## the aqueous cleavage of the B-O bond of [B(OH)F2-OSiH3]⁻ (a cluster model of borosilicate glass) by HF2⁻, 3 further explicit waters, etchant at 1 mol/L, dissociative path
ωB97M-V/C-PCM//B3LYP-D4 results
remark: this method missed its lab check; continuum solvation is poor at so high a charge; rough, as its top isn't a saddle
Gibbs energy of activation at 25 °C taken as the largest increase from the reactants or any preceding minimum: 95.7 kJ/mol
log10 of the Eyring rate constant per bond (s⁻¹) at 25 °C and 1 M etchant: -4.0

## the aqueous cleavage of the Ti-N bond of Ti(NH2)3-NHTi(NH2)3 (a cluster model of a nitrogen-rich nitride of Ti) by HF2⁻, 3 further explicit waters, etchant at 1 mol/L, a path on which the metal first binds the new group
LC-ωPBE-D3(BJ)/SMD//B3LYP-D4 results
remark: this method missed its lab check; the metal has fewer neighbors than in many solids, so may react far more easily than its film; the metal may hold too few waters; ωB97M-V's barriers on metals are below measured ones; forms with a further bridge, which can be much lower, were left out
activation free energy at 25 °C (largest rise from the reactants or any earlier minimum, on or off the pathway): 53.7 kJ/mol
log10 of the Eyring rate constant per bond (s⁻¹) at 25 °C and 1 M etchant: 3.4

## Ge–Si bond oxidation in GeH(SiH₃)₂-SiH₃ (SiGe cluster model) by aqueous H₂O₂, 3 extra explicit H2O, [etchant] = 1 M, multistep oxidation, not the lowest path found
r2SCAN-D4/SMD//B3LYP-D4 results
remark: this method missed its lab check; ωB97M-V's barriers for Ge and SiGe are far above those from measured etch rates
Gibbs energy of activation at 25 °C taken as the largest increase from the reactants or any preceding minimum: 87.6 kJ/mol

## aqueous-phase H₂O₂ oxidation of the Si-Si bond in a Si(GeH₃)₂(OH)-SiH₃ cluster representing SiGe, explicit solvation by 3 extra waters, 1 molar etchant, oxidation in more than one elementary step
r2SCAN-D4/SMD//B3LYP-D4 results
remark: this method missed its lab check
Gibbs energy of activation at 25 °C taken as the largest increase from the reactants or any preceding minimum: 63.8 kJ/mol
log10 of the Eyring rate constant per bond (s⁻¹) at 25 °C and 1 M etchant: 1.6

## rupture of the Hf–N linkage of Hf(OH)₃-NHHf(OH)₃, a molecular model of the oxidised hafnium nitride surface, by the F⁻ anion in aqueous medium, microsolvated by 3 extra waters, 1 mol/L etchant, metal binds the entering ligand first
LC-ωPBE-D3(BJ)/SMD//B3LYP-D4 results
remark: this method missed its lab check; the metal has fewer neighbors than in many solids, so may react far more easily than its film; the metal may hold too few waters; ωB97M-V's barriers on metals are below measured ones; forms with a further bridge, which can be much lower, were left out
Gibbs energy of activation at 25 °C taken as the largest increase from the reactants or any preceding minimum: 89.8 kJ/mol
log10 of the Eyring rate constant per bond (s⁻¹) at 25 °C and 1 M etchant: -2.9

## Si–O bond cleavage in the silicon oxynitride cluster model Si(NH₂)₂(OH)-OSiH₃ by F⁻ in aqueous solution, explicit solvation by 3 further H2O, 1 mol dm⁻³ etchant, by an associative mechanism
PBE0-D3(BJ)/SMD//B3LYP-D4 results
remark: this method missed its lab check
Gibbs energy of activation at 25 °C taken as the largest increase from the reactants or any preceding minimum: 66.5 kJ/mol
log10 of the Eyring rate constant per bond (s⁻¹) at 25 °C and 1 M etchant: 1.1

## aqueous cleavage of the Si-H bond of Si(OSiH3)3-H (a cluster model of silicon's native oxide) by F⁻, explicit solvation by 3 further H2O, 1 mol dm⁻³ etchant, by an associative mechanism
ωB97M-V/C-PCM//B3LYP-D4 results
remark: this method missed its lab check
Gibbs energy of activation at 25 °C taken as the largest increase from the reactants or any preceding minimum: 77.6 kJ/mol
log10 of the Eyring rate constant per bond (s⁻¹) at 25 °C and 1 M etchant: -0.8

## the aqueous cleavage of the Si-O bond of Si(OH)3-OSi(OH)3 (a cluster model of SiO2) by F⁻, 6 further explicit waters, etchant at 1 mol/L, associative path
PBE0-D3(BJ)/SMD//B3LYP-D4 results
remark: this method missed its lab check
Gibbs energy of activation at 25 °C taken as the largest increase from the reactants or any preceding minimum: 65.7 kJ/mol
log10 of the Eyring rate constant per bond (s⁻¹) at 25 °C and 1 M etchant: 1.3

## the aqueous oxidation of the Si-Si bond of Si(SiH3)2(OH)-SiH3 (a cluster model of silicon) by H2O2, 2 further explicit waters, etchant at 1 mol/L, multistep oxidation
PBE0-D3(BJ)/SMD//B3LYP-D4 results
remark: this method missed its lab check
Gibbs energy of activation at 25 °C taken as the largest increase from the reactants or any preceding minimum: 95.8 kJ/mol
log10 of the Eyring rate constant per bond (s⁻¹) at 25 °C and 1 M etchant: -4.0

## Ge-Si bond breaking by H₃PO₄(aq) in SiGe modeled as a GeH₂(SiH₃)-SiH₃ cluster, 3 additional explicit water molecules, 1 M etchant, direct pathway without adduct formation
r2SCAN-D4/SMD//B3LYP-D4 results
remark: this method missed its lab check; ωB97M-V's barriers for Ge and SiGe are far above those from measured etch rates
Gibbs energy of activation at 25 °C taken as the largest increase from the reactants or any preceding minimum: 175.5 kJ/mol
log10 of the Eyring rate constant per bond (s⁻¹) at 25 °C and 1 M etchant: -18.0

## aqueous cleavage of the In-O bond of In(OH)2(H2O)-OZn(OH)(H2O)2 (a cluster model of an oxide of In, Ga, Zn or Sn, such as IGZO or ITO) by H3PO4, +3 explicit H₂O, c(etchant) = 1 mol/L, metal first coordinates the entering group, alternative to the most favorable path found
LC-ωPBE-D3(BJ)/SMD//B3LYP-D4 results
remark: this method missed its lab check; the vibrations don't confirm a saddle; the metal has fewer neighbors than in many solids, so may react far more easily than its film; the metal may hold too few waters; ωB97M-V's barriers on metals are below measured ones; forms with a further bridge, which can be much lower, were left out
Gibbs energy of activation at 25 °C taken as the largest increase from the reactants or any preceding minimum: 26.1 kJ/mol

## aqueous cleavage of the Si-C bond of Si(OH)3-CH2NH2 (a cluster model of a low-k film, as made or after a plasma) by HF, explicit solvation by 3 further H2O, 1 mol dm⁻³ etchant, by an associative mechanism
DLPNO-CCSD(T)/CBS//B3LYP-D4 plus ωB97M-V/SMD solvation results
remark: this method missed its lab check
Gibbs energy of activation at 25 °C taken as the largest increase from the reactants or any preceding minimum: 107.9 kJ/mol
log10 of the Eyring rate constant per bond (s⁻¹) at 25 °C and 1 M etchant: -6.1